Computed values

gaseous SbCl2(OSiMe3)⁺, doublet, cation of: dichloro(trimethylsiloxo)antimony by ωB97X-D3(BJ) -> shortest Sb-Cl distance (center to ligand) 2.306 Å, longest Sb-Cl distance (center to ligand) 2.323 Å, Sb-O distance 1.982 Å, Cl-Sb-Cl angle 97 degrees, smallest Cl-Sb-O angle 93 degrees, largest Cl-Sb-O angle 94 degrees
gaseous SbCl3(NMe3)⁺, doublet, in loosely held pieces, cation of: trichloro(trimethylamine)antimony by ωB97X-D3(BJ) -> shortest Sb-Cl distance 2.331 Å, Sb-N distance 4.453 Å